Computed values

1. Fe2Ru4InGa [P4/mmm, tetragonal]: SevenNet-l3i5 (machine-learned potential) volume 14.4 Å³ per atom
2. MgGeIn2O5 [P3m1, trigonal]: rev-vdW-DF2 (remark: doubtful) hole mass (harmonic mean over directions) 2.264 m_e
3. Cd4SnO5 [I4/mmm]: MACE-MPA-0 (machine-learned potential) energy of formation -1.12 eV per atom
4. Sc2As2Se3Te3 [Pm, monoclinic], at p = 4 GPa: OFR2 volume 23.5 Å³ per atom
5. LaSc3O6 [Imm2, orthorhombic]: PBEsol volume 12.3 Å³ per atom
6. Co5CuIn6 [Cmmm]: HISS net moment 0.65 μB per atom
7. RhCuAl2 [P4/mmm]: PBEsol density 7.012 g/cm³, mean distance to the nearest neighbour 2.568 Å, lattice constant a 2.961 Å, lattice constant c 5.955 Å, mean distance from the Rh site to its 14 nearest neighbours 2.740 Å
8. RuFe3Cd4 [P4/mmm, tetragonal]: PBEsol net moment 1.01 μB per atom
9. OsNi12Ga3 [P4/mmm, tetragonal]: PBEsol+DMFT largest lasting moment of a d shell in the paramagnet 0.166 μB, largest instantaneous moment of a d shell 1.048 μB, mass enhancement of the quasiparticles 1.554
10. Ta4Mo3 [I4/mmm, tetragonal], uniaxially strained by -1% along [100]: EAM (force field) energy relative to the unstrained cell 0.966 meV/atom, uniaxial stress, positive in tension -1.825 GPa
11. Y4PdCu2Zn [R-3m, rhombohedral]: HISS+SOC volume 21.9 Å³ per atom
12. AgCu2S2O10 [C2/m, monoclinic], at p = 2.5 GPa: N12 (remark: doubtful: a label or description may not fit the structure that was computed) volume 11.5 Å³ per atom
13. Hg3Mg5S7Se [P3m1]: PET-MAD-S 1.6 (machine-learned potential) elastic constant C44 15.11 GPa, Poisson's ratio (Hill average) 0.358, longitudinal speed of sound in a polycrystal 4.229 km/s, transverse speed of sound in a polycrystal 1.988 km/s, elastic Debye temperature 229.6 K
14. Al4N3As [Cm, monoclinic]: PBEsol density of states within about 0.2 eV of the Fermi level 0.063 states/eV per atom
15. CrSe2, 2D slab: PBEsol (remark: not the ground state) mean distance to the nearest neighbour 2.454 Å, height between the outermost atoms 2.969 Å, lattice constant a 3.384 Å, mean distance from the Se site to its 3 nearest neighbours 2.454 Å
16. CsCdP3O6 [R3]: r²SCAN mean electron mass 0.92 electron masses